{"compound": "Co3NiMn4", "space_group": "Im-3m", "method": "DFT-r2SCAN", "remark": "without LO-TO splitting", "top zone-centre optical mode [cm^-1]": 315}
{"compound": "MgPb3Sn2Te6", "space_group": "C2/m", "method": "optB86b-vdW", "computed bandgap energy [eV]": 0.6}